Simulation summary

formula, system, functional, remark, (+1/-1) charge-transition level measured from the valence-band top of bixbyite In2O3 [eV]
interstitial H near the interface of amorphous Al2O3 on bixbyite In2O3(001), "4.9 Å into the amorphous Al2O3 from interface 2, bonded to 1 O at charge +1, bonded to 2 Al at charge -1", r²SCAN, one site in one model; one charge is only metastable; its depth differs with its charge; the same calculation in HSE06 missed its lab check, 3.05